Computed values

Compound, Symmetry, Case, Theory, Remark, Result
Nb5CN4, I4/m, -, r2SCAN meta-GGA, -, density of states N(E) averaged over approximately E_F ± 0.4 eV 0.377 states/eV per atom
InGaNAs, R3m, "neutral In vacancy, 28-atom cell", PBE+D3, -, density of states N(E) averaged over approximately E_F ± 0.4 eV 0.214 states/eV per atom
C4Nb3Zr, "R-3m, rhombohedral", "neutral missing niobium atom (site 1 of 2), 32-atom simulation cell", DFT (PBE), -, density of states N(E) averaged over approximately E_F ± 0.4 eV 0.304 states/eV per atom
InMg5, "P-62m, hexagonal", "neutral missing magnesium atom (next to 3 In and 9 Mg), 36-atom simulation cell", DFT (PBEsol), -, density of states N(E) averaged over approximately E_F ± 0.4 eV 0.368 states/eV per atom
TiHfCN, P4mm, "Zr substituting for Hf (next to 4 C and 2 N), 25% Zr", WC, -, density of states N(E) averaged over approximately E_F ± 0.4 eV 0.269 states/eV per atom
CeCo2Si2, I4/mmm, -, r2SCAN meta-GGA, -, density of states N(E) averaged over approximately E_F ± 0.4 eV 1.044 states/eV per atom
Hf4N5Zr, "I4/mmm, tetragonal", -, LAK, -, density of states N(E) averaged over approximately E_F ± 0.4 eV 0.291 states/eV per atom
Fe4N, Pm-3m, "O substituting for N, 25% O", DFT (PBE), -, density of states N(E) averaged over approximately E_F ± 0.4 eV 0.877 states/eV per atom; degree of spin polarisation around E_F -71.30 %; cell spin magnetic moment 41.27 μB; maximum site-projected spin moment 3.019 μB
AlC2NbTi2, "P3m1, trigonal", "neutral missing titanium atom (site 1 of 4), 48-atom simulation cell", r2SCAN meta-GGA, "doubtful: the average over energy may be far from the value at the Fermi level itself, and can even change the other way", density of states N(E) averaged over approximately E_F ± 0.4 eV 0.356 states/eV per atom
CaN2, I4/mmm, -, r2SCAN meta-GGA, -, density of states N(E) averaged over approximately E_F ± 0.4 eV 0.451 states/eV per atom
Zr2TiPdSi4, Pm, -, r2SCAN meta-GGA, -, density of states N(E) averaged over approximately E_F ± 0.4 eV 0.510 states/eV per atom
TaNb3Se8, P3m1, "neutral Se vacancy (site 2 of 8), 36-atom cell", optB88-vdW, doubtful, density of states N(E) averaged over approximately E_F ± 0.4 eV 0.673 states/eV per atom